## molybdenum in No. 229, periodically ordered alloy containing 1 W_Mo per 16 Mo lattice sites, neutral Mo15W cell of symmetry Pm-3m
RPBE results
mean lattice constant a (of the host's cell): 3.177 Å